Simulation summary

With r2SCAN+rVV10//rev-vdW-DF2, we obtain for solid Zr(C17H33N2Si2)(Me) (C17H33N2Si2 has SMILES CC(C)(C)[N-][Si](C)(C)c1ccc[c-]1[Si](C)(C)[N-]C(C)(C)C) (molecular crystal, space group P21/c, 4 formula units per primitive cell) (remark: the same calculation in rev-vdW-DF2 missed its lab check on differences between like compounds) a static sublimation energy (no vibrations) of 127.0 kJ/mol and a sublimation enthalpy at 298 K (estimated as the static energy minus 2RT) of 122.1 kJ/mol.
Calculations on solid Ga(C4H10NO)(Me)2 (C4H10NO has SMILES CNCCC[O-]) (crystalline molecular solid of P21 symmetry, 2 formula units per primitive unit cell) with PBE0-D4//rev-vdW-DF2 (remark: the same calculation in rev-vdW-DF2 missed its lab check on differences between like compounds) yield a static sublimation energy (no vibrations) of 115.7 kJ/mol, a sublimation enthalpy at 298 K of 110.6 kJ/mol and a D4 dispersion part of the static sublimation energy of 75.5 kJ/mol.
With r2SCAN+rVV10//rev-vdW-DF2, we obtain for solid Mo(C10H9)(allyl)(CO)2 (C10H9 has SMILES Cc1cc2cccc[c-]2c1) (molecular crystal, SG P21/c, 4 f.u./primitive cell) (remark: the same calculation in rev-vdW-DF2 missed its lab check on differences between like compounds) a static sublimation energy (no vibrations) of 118.1 kJ/mol and a sublimation enthalpy at 298 K (estimated as the static energy minus 2RT) of 113.1 kJ/mol.
With r2SCAN-D4//rev-vdW-DF2, we obtain for the sublimation Al2(dmae)2Cl4(s) → Al2(dmae)2Cl4(g) (hypothetical molecular crystal isostructural with its gallium counterpart, space group P21/c, 2 formula units per primitive cell) (remark: the same calculation in rev-vdW-DF2 missed its lab check on differences between like compounds) a static sublimation energy (no vibrations) of 136.6 kJ/mol, a sublimation enthalpy at 298 K of 131.8 kJ/mol and a D4 dispersion part of the static sublimation energy of 67.6 kJ/mol.
Calculations on solid Ta(C9H20N3)(NMe2)4 (C9H20N3 has SMILES CCN=C([N-]C(C)(C)C)N(C)C) (molecular crystal, SG P21/c, 4 f.u./primitive cell) with r2SCAN-D4//rev-vdW-DF2 (remark: the same calculation in rev-vdW-DF2 missed its lab check on differences between like compounds) yield a static sublimation energy (no vibrations) of 109.7 kJ/mol, a sublimation enthalpy at 298 K of 107.0 kJ/mol and a D4 dispersion part of the static sublimation energy of 77.2 kJ/mol.
With r2SCAN+rVV10//rev-vdW-DF2, we obtain for solid Mo(C5H4tBu)2Cl2 (molecular crystal, space group P21) (remark: the same calculation in rev-vdW-DF2 missed its lab check on differences between like compounds) a static sublimation energy (no vibrations) of 167.7 kJ/mol and a sublimation enthalpy at 298 K of 161.9 kJ/mol.
With r2SCAN+rVV10//rev-vdW-DF2, we obtain for solid Ir(C15H27Si)(C6H10) (C15H27Si has SMILES Cc1c(C)c([Si](C)(C)C(C)(C)C)[c-](C)c1C, C6H10 has SMILES C=C(C)C(=C)C) (hypothetical molecular crystal isostructural with its rhodium counterpart, space group P1̄, 2 formula units per primitive cell) (remark: the same calculation in rev-vdW-DF2 missed its lab check on differences between like compounds) a static sublimation energy (no vibrations) of 132.1 kJ/mol and a sublimation enthalpy at 298 K (estimated as the static energy minus 2RT) of 127.1 kJ/mol.
Calculations on solid Mo(C5H4tBu)2O (molecular crystal, SG C2/c, 2 f.u./primitive cell) with PBE0-D4//rev-vdW-DF2 (remark: the same calculation in rev-vdW-DF2 missed its lab check on differences between like compounds) yield a static sublimation energy (no vibrations) of 106.3 kJ/mol, a sublimation enthalpy at 298 K (estimated as the static energy minus 2RT) of 101.4 kJ/mol and a D4 dispersion part of the static sublimation energy of 110.6 kJ/mol.
With r2SCAN-D4//rev-vdW-DF2, we obtain for solid W(C11H14)(CO)3 (C11H14 has SMILES CC1Cc2ccccc2C1C) (molecular crystal, space group P212121, 4 formula units per primitive cell, hypothetical packing copied from the Cr analogue) (remark: the same calculation in rev-vdW-DF2 missed its lab check on differences between like compounds) a static sublimation energy (no vibrations) of 115.6 kJ/mol, a sublimation enthalpy at 298 K (estimated as the static energy minus 2RT) of 110.6 kJ/mol and a D4 dispersion part of the static sublimation energy of 59.5 kJ/mol.
With r2SCAN-D4//rev-vdW-DF2, we obtain for solid Zn(C7H9N)2(C2H3OS)2 (C7H9N has SMILES Cc1cncc(C)c1, C2H3OS has SMILES CC(=O)[S-]) (molecular crystal, SG P1̄, 2 f.u./primitive cell) (remark: the same calculation in rev-vdW-DF2 missed its lab check on differences between like compounds) a static sublimation energy (no vibrations) of 176.4 kJ/mol, a sublimation enthalpy at 298 K (estimated as the static energy minus 2RT) of 171.4 kJ/mol and a D4 dispersion part of the static sublimation energy of 97.2 kJ/mol.
Calculations on solid Zr(hmds)(C5H5)Cl2 (hypothetical molecular crystal isostructural with its titanium counterpart, space group P1̄, 2 formula units per primitive cell) with r2SCAN-D4//rev-vdW-DF2 (remark: the same calculation in rev-vdW-DF2 missed its lab check on differences between like compounds) yield a static sublimation energy (no vibrations) of 105.6 kJ/mol, a sublimation enthalpy at 298 K (estimated as the static energy minus 2RT) of 100.6 kJ/mol and a D4 dispersion part of the static sublimation energy of 67.8 kJ/mol.
Calculations on solid Zr(C8H11)2Cl2 (C8H11 has SMILES Cc1c[c-](C)cc1C) (molecular crystal, SG C2/c, 2 f.u./primitive cell) with r2SCAN-D4//rev-vdW-DF2 (remark: the same calculation in rev-vdW-DF2 missed its lab check on differences between like compounds) yield a static sublimation energy (no vibrations) of 119.0 kJ/mol, a sublimation enthalpy at 298 K (estimated as the static energy minus 2RT) of 114.1 kJ/mol and a D4 dispersion part of the static sublimation energy of 71.1 kJ/mol.
With PBE0-D4//rev-vdW-DF2, we obtain for solid Ni(C6H9O2)2 (C6H9O2 has SMILES CC(=O)C(C)=C(C)[O-]) (crystal of discrete molecules packed in P1̄, 1 f.u. in the primitive cell) (remark: the same calculation in rev-vdW-DF2 missed its lab check on differences between like compounds; a free molecule has an imaginary mode) a static sublimation energy (no vibrations) of 128.9 kJ/mol, a sublimation enthalpy at 298 K of 123.6 kJ/mol and a D4 dispersion part of the static sublimation energy of 132.0 kJ/mol.
Calculations on solid Ru(C9H12)(acac)2 (C9H12 has SMILES C1=CC2CC=CC(C1)C2) (molecular crystal, SG P1̄, 2 f.u./primitive cell) with PBE0-D4//rev-vdW-DF2 (remark: the same calculation in rev-vdW-DF2 missed its lab check on differences between like compounds) yield a static sublimation energy (no vibrations) of 118.8 kJ/mol, a sublimation enthalpy at 298 K (estimated as the static energy minus 2RT) of 113.8 kJ/mol and a D4 dispersion part of the static sublimation energy of 134.9 kJ/mol.
Calculations on the sublimation 1/2 Ga2(C3H7S)6(s) → GaC9H21S3(g) (C3H7S has SMILES CC(C)[S-]) (molecular crystal, space group P-1, 1 formula unit per primitive cell, hypothetical packing copied from the Al analogue, an ordered model of a disordered crystal) with r2SCAN-D4//rev-vdW-DF2 (remark: the same calculation in rev-vdW-DF2 missed its lab check on differences between like compounds) yield a static sublimation energy (no vibrations) of 135.7 kJ/mol and a sublimation enthalpy at 298 K (estimated as the static energy minus 2RT) of 130.7 kJ/mol.
Calculations on solid Ir(C16H27)(C2H4)2 (C16H27 has SMILES Cc1c(C(C)C)c(C(C)C)[c-](C)c1C(C)C) (molecular crystal, space group P21/c, 4 formula units per primitive cell, hypothetical packing copied from the Rh analogue) with r2SCAN+rVV10//rev-vdW-DF2 (remark: the same calculation in rev-vdW-DF2 missed its lab check on differences between like compounds) yield a static sublimation energy (no vibrations) of 120.3 kJ/mol and a sublimation enthalpy at 298 K (estimated as the static energy minus 2RT) of 115.3 kJ/mol.
With rev-vdW-DF2, we obtain for the sublimation In2(C6H14NO)2(Me)4(s) → In2(C6H14NO)2(Me)4(g) (C6H14NO has SMILES CNCC(C)(C)C[O-]) (hypothetical molecular crystal isostructural with its aluminum counterpart, space group P21/c, 2 formula units per primitive cell) (remark: this method missed its lab check on differences between like compounds; this functional's sublimation energies depend on the pseudopotentials) a static sublimation energy (no vibrations) of 137.5 kJ/mol, a sublimation enthalpy at 298 K (estimated as the static energy minus 2RT) of 132.5 kJ/mol, an energy to separate the crystal into unrelaxed molecules of 145.5 kJ/mol and an energy change of a free molecule on relaxing from its shape in the crystal of -8.1 kJ/mol.
With PBE0-D4//rev-vdW-DF2, we obtain for the sublimation 1/2 Ga2(NMe2)4(Me)2(s) → GaC5H15N2(g) (molecular crystal, space group P21/c, 4 formula units per primitive cell, an ordered model of a disordered crystal) (remark: the same calculation in rev-vdW-DF2 missed its lab check on differences between like compounds) a static sublimation energy (no vibrations) of 136.8 kJ/mol and a sublimation enthalpy at 298 K of 131.6 kJ/mol.
With rev-vdW-DF2, we obtain for the sublimation 1/4 Zn4(dmae)4(Me)4(s) → ZnC5H13NO(g) (molecular crystal, SG P42/n, 2 f.u./primitive cell) (remark: this method missed its lab check on differences between like compounds; this functional's sublimation energies depend on the pseudopotentials) a static sublimation energy (no vibrations) of 125.3 kJ/mol and a sublimation enthalpy at 298 K of 120.6 kJ/mol.
Calculations on solid In2(C4H10N2O2)(iPr)4 (C4H10N2O2 has SMILES CN([O-])CCN(C)[O-]) (molecular crystal, space group P-1, 2 formula units per primitive cell, hypothetical packing copied from the Ga analogue) with r2SCAN+rVV10//rev-vdW-DF2 (remark: the same calculation in rev-vdW-DF2 missed its lab check on differences between like compounds; the real compound may be bridged, and far less volatile) yield a static sublimation energy (no vibrations) of 138.3 kJ/mol and a sublimation enthalpy at 298 K (estimated as the static energy minus 2RT) of 133.4 kJ/mol.
Calculations on solid Ba(C11H21N2)2 (C11H21N2 has SMILES CC(=CC(C)=NC(C)C)[N-]C(C)C) (molecular crystal, space group C2/c, 2 formula units per primitive cell, hypothetical packing copied from the Sr analogue) with rev-vdW-DF2 (remark: this method missed its lab check on differences between like compounds; this functional's sublimation energies depend on the pseudopotentials) yield a static sublimation energy (no vibrations) of 150.6 kJ/mol, a sublimation enthalpy at 298 K (estimated as the static energy minus 2RT) of 145.6 kJ/mol, an energy to separate the crystal into unrelaxed molecules of 156.5 kJ/mol and an energy change of a free molecule on relaxing from its shape in the crystal of -5.9 kJ/mol.
With r2SCAN-D4//rev-vdW-DF2, we obtain for the direct conversion of solid In₂I₆ into In₂I₆ vapor (hypothetical molecular crystal isostructural with its gallium counterpart, space group P21/c, 2 formula units per primitive cell) (remark: the same calculation in rev-vdW-DF2 missed its lab check on differences between like compounds; the real compound may be bridged, and far less volatile) a static sublimation energy (no vibrations) of 104.1 kJ/mol, a sublimation enthalpy at 298 K of 99.1 kJ/mol and a D4 dispersion part of the static sublimation energy of 65.7 kJ/mol.
With rev-vdW-DF2, we obtain for Zr(C₅H₅)₂Cl₂(s) (molecular crystal, SG P1̄, 4 f.u./primitive cell) (remark: this method missed its lab check on differences between like compounds; this functional's sublimation energies depend on the pseudopotentials) a static sublimation energy (no vibrations) of 114.4 kJ/mol, a sublimation enthalpy at 298 K of 109.2 kJ/mol, an energy to separate the crystal into unrelaxed molecules of 117.9 kJ/mol and an energy change of a free molecule on relaxing from its shape in the crystal of -3.5 kJ/mol.
With r2SCAN+rVV10//rev-vdW-DF2, we obtain for solid Zr(C5H5)2(CH6B)2 (CH6B has SMILES [BH3-]C) (molecular crystal, space group Pna21, 4 formula units per primitive cell) (remark: the same calculation in rev-vdW-DF2 missed its lab check on differences between like compounds) a static sublimation energy (no vibrations) of 121.8 kJ/mol and a sublimation enthalpy at 298 K (estimated as the static energy minus 2RT) of 116.8 kJ/mol.